Simulation summary

formula & symmetry & case & functional & remark & result \\
\hline
added Sb atom in a-Si$_2$N$_2$O & - & charge 0, mean over cells' lowest sites & r2SCAN+rVV10 on r2SCAN geometries & not checked against measurements; a learned potential made the glass; the guest binds to a flaw of the glass in some cells; the glass settled further in some cells & solution energy referenced to bulk Sb 2.34 eV; solution energy relative to a free antimony atom -0.45 eV \\
Co_i in a-SiN:H ([H] = 20 at.%) & - & charge -1, Fermi level at mid-gap, mean over cells' lowest sites & r2SCAN+rVV10 on r2SCAN geometries & not checked against measurements; the glass is a bond-switching model & solution energy referenced to bulk Co 1.67 eV; solution energy relative to a free cobalt atom -3.22 eV \\
NiSi & Pnma & zinc-for-nickel substitution (ZnNi) & PBEsol on r2SCAN geometries & not checked against measurements & dissolution energy of Zn with elemental bulk Zn and Ni as reference states 2.25 eV \\
H-free amorphous silicon oxycarbide with 9 at.% C (Si$_{42}$C$_{10}$O$_{64}$ model) & - & one CO2 molecule, at one cell's lowest site, centred 2.91 Å from the nearest atom of the undisturbed glass, closest contact C to O 2.93 Å & PBE0-D3(BJ) on r2SCAN+rVV10 geometries & not checked against measurements; the glass is a bond-switching model; for the intact gas, which may also react with the glass & energy of solution from the gas phase (negative if energetically favourable) -0.49 eV \\